formula, space group, functional, unit-cell edge length a [Å], cell length c [Å], density ρ [g/cm3], mean nearest-neighbour (NN) spacing [Å], shortest Si nearest-neighbour distance [Å], d_max from Si to its first coordination shell [Å]
Zr5TaSi4, P4/m, DFT (r2SCAN), 6.976, 3.734, 6.848, 2.619, 2.437, 2.852